Calculated properties

When TiAlTa2O8 (titanium aluminum tantalum oxide) [P2, monoclinic] is calculated with MACE-MPA-0 (machine-learned potential), the lowest zone-center optical phonon frequency (negative if imaginary) is 82.07 cm^-1.